## Al3Mn2Si2 [Cm, no. 8], neutral Al self-interstitial (Al_i), 35-atom simulation cell, with respect to the elemental phases
MACE-MPA-0 (machine-learned potential) results
formation energy: 0.92 eV

## Sn2Ge3 [I4_1, no. 80], neutral missing Sn atom (VSn), Sn-rich limit, 30-atom supercell
optPBE-vdW results
remark: doubtful: it includes the strain energy of another functional's geometry
formation energy: 1.20 eV

## AlZnCu6 [P-6m2, no. 187], neutral Zn-on-Cu antisite defect (ZnCu) (site 2 of 2), 24-atom simulation cell, with respect to the elemental phases
PBEsol results
formation energy: 0.06 eV

## AgRhP2O8 [P-1, no. 2], neutral Ag-on-P antisite defect (AgP), 36-atom simulation cell, with respect to the elemental phases
HSE06 results
remark: doubtful: it includes the strain energy of another functional's geometry
formation energy: 11.90 eV

## ZrHfGe2O8 [Pm, no. 6], neutral interstitial H (H_i), 24-atom simulation cell, with respect to the elemental phases
LAK results
remark: doubtful: it includes the strain energy of another functional's geometry
formation energy: 1.74 eV

## bismuth trisulfide (Bi2S3) [P-1, no. 2], neutral missing Bi atom (VBi) (site 1 of 3), Bi-rich limit, 30-atom supercell
BLYP+D3 results
remark: doubtful: it includes the strain energy of another functional's geometry
formation energy: 2.85 eV

## Zn4Mg2SeTe5 [P3m1, no. 156], neutral missing Te atom (VTe) (site 4 of 5), 36-atom simulation cell, with respect to the elemental phases
PBEsol results
formation energy: 3.11 eV

## CrCaF6 [R-3, no. 148], neutral missing Ca atom (VCa), 32-atom simulation cell, with respect to the elemental phases
r2SCAN+rVV10 results
remark: doubtful: it includes the strain energy of another functional's geometry
formation energy: 11.58 eV